Simulation summary

| compound | symmetry | theory | result |
|---|---|---|---|
| orthorhombic titanium tungsten molybdenum boride (Ti3W2MoB4) | Amm2 | r2SCAN meta-GGA | total DOS at the Fermi energy calculated with SOC 0.32 per eV per atom |
| Co4Ni5 | I4/m | r2SCAN meta-GGA | net spin moment 1.23 μB/atom |
| orthorhombic Ag2MgGeS4 | Pmn21 | r2SCAN meta-GGA | number of electrons in occupied 4d states per Ag atom 9.8; VBM-referenced center of mass of the occupied Ag 4d partial DOS -2.99 eV; number of electrons in occupied 4s states per Ge atom 1.2; VBM-referenced center of mass of the occupied Ge 4s partial DOS -10.56 eV; number of electrons in occupied 4p states per Ge atom 2.2; number of electrons in occupied 3p states per S atom 4.9 |
| orthorhombic CaTi2O2(PO4)2 | Fdd2 | r2SCAN meta-GGA | ⟨V_Bader⟩(Ca) 12.5 Å^3; ⟨V_Bader⟩(Ti) 7.1 Å^3; ⟨V_Bader⟩(P) 2.7 Å^3; ⟨V_Bader⟩(O) 13.8 Å^3 |
| Sr3Ag4Ga4 | Immm | r2SCAN meta-GGA | N_4d(E_F) of Sr in states/(eV·Sr atom) 0.47; N_4d(E_F) of Ag in states/(eV·Ag atom) 0.069; N_4s(E_F) of Ga in states/(eV·Ga atom) 0.038; N_4p(E_F) of Ga in states/(eV·Ga atom) 0.73 |
| cubic intermetallic Tm3Ni6Ga2 | Im-3m | r2SCAN meta-GGA | zz component of the Ni electric-field-gradient tensor in its principal axis system -3.19 ×10²¹ V/m²; (V_xx − V_yy)/V_zz at the Ni site 0.01; magnitude of the Ni quadrupole coupling constant 12.5 MHz; highest NQR transition frequency for Ni 6.26 MHz; zz component of the Ga electric-field-gradient tensor in its principal axis system 5.51 ×10²¹ V/m²; (V_xx − V_yy)/V_zz at the Ga site 0.00 |
| hexagonal lanthanum rhodium boride (LaRh2B) | P6222 | r2SCAN meta-GGA | d_NN(Rh–B) 2.13 Å; d_NN(La–Rh) 2.98 Å |
| Zr2RhCu | P21/m | r2SCAN meta-GGA | C46 0.1 GPa |
| orthorhombic EuHgGeSe4 | Ama2 | r2SCAN+rVV10 | VBM-referenced center of mass of the occupied Ge 4s partial DOS -10.66 eV; number of electrons in occupied 4p states per Ge atom 2.2; number of electrons in occupied 4p states per Se atom 4.6; VBM-referenced center of mass of the occupied Se 4p partial DOS -3.52 eV |
| monoclinic strontium promethium silver sulfide (SrPmAgS3) | P21/m | r2SCAN meta-GGA | d_NN(Ag–S) 2.53 Å; d_NN(Pm–S) 2.84 Å; d_NN(Sr–S) 3.06 Å |
| SrOsO5 | Cc | r2SCAN meta-GGA | effective mass of electrons 2.50 m₀ |
| orthorhombic yttrium indium sulfide (Y3InS) | Pnma | r2SCAN+rVV10 | zz component of the In electric-field-gradient tensor in its principal axis system 13.9 ×10²¹ V/m²; (V_xx − V_yy)/V_zz at the In site 0.41; magnitude of the In quadrupole coupling constant 259 MHz; highest NQR transition frequency for In 42.5 MHz; zz component of the S electric-field-gradient tensor in its principal axis system 0.81 ×10²¹ V/m²; (V_xx − V_yy)/V_zz at the S site 0.35 |